Calculated properties

With r²SCAN, we obtain for a Zn atom (bonded to 4 O; 3.52 Å from the defect) at an O vacancy holding one H (charge +1; as H on metal; the missing O was bonded to 2 In and 2 Zn; nearest metals Zn at 2.0 Å, Zn at 2.1 Å, In at 2.1 Å, In at 2.4 Å and Zn at 3.4 Å) in indium zinc oxide (amorphous, 1 In per 2 Zn) (remark: not checked against measurements; a learned potential made the glass; without the cell's charged background, about 0.2 eV higher per unit of positive charge; with the core hole its sign may differ) an initial-state Zn 1s core-level binding energy shift relative to the Zn average in the defect-free film of -0.05 eV and a Zn 1s BE shift (initial state only, same atom, defective minus pristine) of 0.08 eV.

With LAK, we obtain for YAu2 (I4/mmm) (remark: not checked against measurements) an a-axis ρ₀λ figure of merit in the constant-mean-free-path approximation of 17.3 ×10⁻¹⁶ Ω m², a ρλ along the c axis at constant λ of 13.1 ×10⁻¹⁶ Ω m² and a directionally averaged resistivity–mean free path product, constant-λ approximation of 15.6 ×10⁻¹⁶ Ω m².

With PBEsol, we obtain for randomly located nitrogen interstitial defects (N_i) in NiSi2 (Fm-3m) (12.1 defects per 100 lattice sites) (remark: not fully relaxed) a minimum interatomic distance r_min for N-N pairs of 2.60 angstrom, a minimum N–Ni nearest-neighbor distance of 1.80 angstrom, a minimum N–Si nearest-neighbor distance of 1.66 angstrom, a minimum interatomic distance r_min for Ni-Ni pairs of 2.73 angstrom, a minimum Ni–Si nearest-neighbor distance of 2.14 angstrom and a minimum interatomic distance r_min for Si-Si pairs of 2.35 angstrom.

With scalar-relativistic r2SCAN, we obtain for a pair of neutral Sr and Hf atoms in vacuum (lowest electronic state found, interaction energy divided by the bare nuclear Coulomb repulsion) (remark: not checked against measurements) a screening function at an interatomic distance of 0.8 Å of 0.0115, a screening function at an interatomic distance of 0.9 Å of 0.00803 and a screening function at an interatomic distance of 1 Å of 0.00566.

Calculations on MoCl5 adsorbed on bare (110) face of NiAl (0.92 nm² supercell) with rev-vdW-DF2//r2SCAN+rVV10 (remark: not checked against measurements) yield an energy change on adsorption of the intact molecule (negative if bound) of -3.08 eV.

With rev-vdW-DF2, we obtain for Cl in place of one N atom in the top plane of the N-terminated ε-TaN(10-11) surface (Cl shifts off the site during geometry optimization) (remark: this method missed its lab check on pure metals; metastable, as the impurity lies lower away from the site) a substitution energy (Cl taken from gaseous HCl minus ½ H2, N returned to gaseous NH3 minus 3/2 H2) of -0.02 eV and a segregation energy E_seg with respect to the same type of site at a depth of 4.8 Å (negative if this site is favoured) of -5.71 eV.

Calculations on the reaction N-H* + Hf(NMe2)4 → N-Hf(NMe2)3* + HNMe2 (Hf(NMe2)4 = tetrakis(dimethylamido)hafnium) on a-Si2N2O (NH2: 1.7 nm⁻², OH: 3.4 nm⁻², NH: 3.4 nm⁻²) (1.18 nm² supercell) with ωB97M-V//r2SCAN+rVV10 (remark: not checked against measurements; its edge-sharing tetrahedra may be unusually reactive; one patch of a glass that a learned potential made; the slab has a lower form) yield a ΔE, separated reactants → adsorbed products of -1.99 eV, an overall reaction energy, separated reactants to separated products of -1.41 eV and a reaction energy for desorption of the gaseous product of 0.58 eV.

Calculations on 6-atom Mo nanocluster on ML h-BN (most stable flat-lying geometry) with r2SCAN+rVV10 yield a shortest Mo-Mo distance in the cluster of 2.16 angstrom, a closest contact with a surface N atom of 2.21 angstrom, a cluster charge by Bader (QTAIM) partitioning of 1.04 e, a sum of the Hirshfeld spin moments of the cluster atoms of 1.7 μB and an adhesion energy relative to the free cluster frozen in its supported geometry (positive = bound) of 2.02 eV.

Calculations on silicon on the germanium site (Si_Ge) in rutile GeO2 (charge 0, atom: O with 1 Si at 1.85 Å and 2 Ge at 1.90 Å, 1.8 Å from the defect) with PBEsol ΔSCF on r2SCAN geometries (remark: such values missed their lab check) yield an O 1s core-level binding energy shift from the defect-free crystal of 0.00 eV.

Calculations on C on Si's site next to O on N's site in β-Si3N4 (P63/m) (charge 0, spin 1/2, on the N site with 3 Si at a mean 1.73 Å, about Cs symmetry, nucleus: Si with 4 N at 1.73 to 1.78 Å, 2.9 Å from the atom with the most spin, mean of 2 alike) with PBEsol on HSE06 geometries yield a net spin within the atom's Voronoi cell of 0.030 electrons.

With r2SCAN with semicore states, we obtain for a Zn atom (bonded to 5 O at 1.90 to 2.48 Å) in amorphous InGaZnO4 with a low mass density of 5.53 g cm⁻³ (melt-quench model no. 2, without defects) (remark: such values missed their lab check; a learned potential made the glass) a C_Q (e²qQ/h) of ⁶⁷Zn of 33.7 MHz.

Calculations on the gas-phase dissociation Zn(allyl)2 → Zn(allyl) + allyl with ωB97M-V//ωB97X-D3(BJ) (remark: not checked against measurements) yield a dissociation energy at 0 K of 2.35 eV.

Calculations on gaseous Te(OH)⁺ (triplet, cation of: hydroxotellurium) with B2GP-PLYP-D3(BJ)//ωB97X-D3(BJ) (remark: the singlet is spin-contaminated, so the true gap is probably about twice this) yield a ΔE(triplet → singlet) excluding zero-point energy of 0.32 eV.

Calculations on a Ga atom (neighbours O at 1.82, 1.87, 1.88 and 1.90 Å; nearest metal Zn at 2.99 Å; 2.31 Å from the defect) at an O vacancy (charge +1; the missing O was bonded to 2 In and 2 Ga; nearest metals In at 2.1 Å, Ga at 2.3 Å, In at 2.3 Å, Ga at 2.4 Å and In at 3.0 Å) in amorphous In-Ga-Zn oxide (In:Ga:Zn = 3:2:1) with r²SCAN (remark: a learned potential made the glass; it may ionize in a larger cell; this form is never the stable one in HSE06) yield a N_s↑ − N_s↓ in the atom's PAW sphere of 0.005 electrons, a p spin population ρ_p inside the atom's PAW sphere of 0.002 electrons and an atomic d spin population ρ_d within the PAW radius of 0.002 electrons.

With ωB97M-V//PBE0-D3(BJ), we obtain for gaseous FeCl (remark: spin-contaminated; a ground state's spin is unsure) a ground-state spin multiplicity (2S+1) of 4.

Calculations on VO(OH)2⁺ → V(OH)2⁺ + O (gas phase) with ωB97M-V//ωB97X-D3(BJ) (remark: not checked against measurements; unsure, as CCSD(T) disagrees) yield a dissociation energy at 0 K of 4.34 eV.